Simulation summary

Crystal & System & Theory & Remark & Result \\
\hline
an isolated pair of neutral Si and Co atoms & lowest electronic state found, relative to the separate atoms & scalar-relativistic LDA & not checked against measurements & interatomic potential energy U(r) at r = 1.8 Å -3.986 eV; interatomic potential energy U(r) at r = 2 Å -4.481 eV \\
carbon–osmium neutral-atom pair in isolation & lowest-energy state found, with respect to the isolated atoms & scalar-relativistic MP2 & not checked against measurements; less sure, as one determinant describes the pair poorly & interatomic potential energy U(r) at r = 0.7 Å 216.4 eV \\
aluminum–silver neutral-atom pair in isolation & lowest-energy state found, with respect to the isolated atoms & scalar-relativistic LDA & not checked against measurements & interatomic potential energy U(r) at r = 0.5 Å 1150.5 eV; interatomic potential energy U(r) at r = 0.6 Å 654.9 eV; interatomic potential energy U(r) at r = 0.7 Å 398.4 eV; interatomic potential energy U(r) at r = 0.8 Å 252.3 eV; interatomic potential energy U(r) at r = 0.9 Å 159.4 eV; interatomic potential energy U(r) at r = 1 Å 98.74 eV \\
an isolated pair of neutral Mg and Te atoms & lowest electronic state found, relative to the separate atoms & scalar-relativistic MP2 & not checked against measurements & interatomic potential energy U(r) at r = 1.2 Å 46.15 eV; interatomic potential energy U(r) at r = 1.3 Å 31.50 eV; interatomic potential energy U(r) at r = 1.4 Å 21.61 eV; interatomic potential energy U(r) at r = 1.5 Å 14.65 eV; interatomic potential energy U(r) at r = 1.6 Å 9.615 eV; interatomic potential energy U(r) at r = 1.8 Å 3.300 eV \\
nitrogen–krypton neutral-atom pair in isolation & lowest-energy state found, with respect to the isolated atoms & scalar-relativistic CCSD(T) & not checked against measurements & interatomic potential energy U(r) at r = 2.8 Å 0.141 eV; interatomic potential energy U(r) at r = 3 Å 0.060 eV; interatomic potential energy U(r) at r = 3.25 Å 0.017 eV \\
aluminum–xenon neutral-atom pair in isolation & lowest-energy state found, with respect to the isolated atoms & scalar-relativistic MP2 & not checked against measurements & interatomic potential energy U(r) at r = 0.4 Å 2443.1 eV; interatomic potential energy U(r) at r = 0.45 Å 1774.2 eV; interatomic potential energy U(r) at r = 0.8 Å 304.7 eV; interatomic potential energy U(r) at r = 0.9 Å 197.7 eV; interatomic potential energy U(r) at r = 1 Å 134.1 eV; interatomic potential energy U(r) at r = 1.1 Å 94.34 eV \\
an isolated pair of neutral Mg and Cr atoms & lowest electronic state found, relative to the separate atoms & scalar-relativistic LDA & not checked against measurements & interatomic potential energy U(r) at r = 1.6 Å 6.206 eV; interatomic potential energy U(r) at r = 1.8 Å 2.941 eV; interatomic potential energy U(r) at r = 2 Å 1.073 eV; interatomic potential energy U(r) at r = 2.2 Å 0.065 eV; interatomic potential energy U(r) at r = 2.4 Å -0.430 eV; interatomic potential energy U(r) at r = 2.6 Å -0.628 eV \\
an isolated pair of neutral K and Sn atoms & lowest electronic state found, relative to the separate atoms & scalar-relativistic LDA & not checked against measurements & interatomic potential energy U(r) at r = 2 Å 3.451 eV; interatomic potential energy U(r) at r = 2.2 Å 1.339 eV; interatomic potential energy U(r) at r = 2.4 Å -0.122 eV; interatomic potential energy U(r) at r = 2.6 Å -0.942 eV; interatomic potential energy U(r) at r = 2.8 Å -1.364 eV \\